[PET-OMAD-S (machine-learned potential)] Mg3V2Se8 (R-3m): frequency of the lowest Γ-point optical mode (negative values denote imaginary frequencies) = -50.54 1/cm